First-principles data

| Crystal | Space group | Case | Method | Substitution energy [eV] |
|---|---|---|---|---|
| Ca2MgZnBi4 | C2, no. 5 | gold-on-zinc substitution, sublattice concentration 1/4 | r²SCAN | -0.43 |